Calculations on BaSrH3NO6 (P-6) with MACE-MPA-0 (machine-learned potential) yield a Hill shear modulus of 20.38 GPa, a Young's modulus E in the Hill approximation of 53.60 GPa, a highest zone-center phonon frequency of the computed cell of 3645 cm^-1, a Poisson's ratio (Hill) of 0.315, a polycrystalline P-wave velocity of 4.548 km/s and a vt (polycrystal) of 2.364 km/s.
With PBE, we obtain for Na2LiBi3S6 (C2/m) a bulk modulus K of 41 GPa.
Calculations on YSc4Ga2N7 (Cm) with PBEsol yield a formation energy of -1.45 eV per atom.
Calculations on HfWCN (P3m1) with WC yield a DOS within ~0.4 eV of EF of 0.375 states/eV per atom.